First-principles data

| Formula | Space group | Case | Functional | Result |
|---|---|---|---|---|
| Ag2SrSi2 | I4/mmm | P = 4 GPa | PBE | DOS near EF (about ±0.2 eV) 0.284 states/eV per atom |
| Bi4GaIn3 | Pmm2 | (100)-plane biaxial strain: -1.2% | PBEsol | DOS near EF (about ±0.2 eV) 0.289 states/eV per atom; E(ε) − E(0) 1.073 meV/atom; average in-plane normal stress (+ tensile, − compressive) -0.483 GPa |
| TiHfGeSi3 | C2 | [001], [010] shear strain component = +1.5% | rev-vdW-DF2 | DOS near EF (about ±0.2 eV) 0.345 states/eV per atom; E(ε) − E(0) 0.790 meV/atom; τ_shear 1.081 GPa |
| CuSc2S3Se | P-6m2 | -1.5% [11-20] uniaxial strain | LDA | DOS near EF (about ±0.2 eV) 0.353 states/eV per atom; near-EF spin polarization -30.00 %; maximum local spin moment 0.218 Bohr magnetons; uniaxial stress (+ tensile, − compressive) -1.576 GPa |